DFT results

wurtzite AlN in P63mc by PET-OMAD-S (machine-learned potential) -> formation energy -1.49 eV per atom [experimental value: formation enthalpy -76.1 kcal/mol, or -1.65 eV/atom (298 K, dissociation pressure)]
Sb₂AlP₃ in I4̄m2, no. 119 by PET-OMat-S (machine-learned potential) -> formation energy 0.12 eV per atom
Ni3CuIn2 in P-6m2 by optB86b-vdW -> formation energy -0.04 eV per atom
PbMgSeTe in R3m by PET-OMAD-S (machine-learned potential) -> formation energy -0.71 eV per atom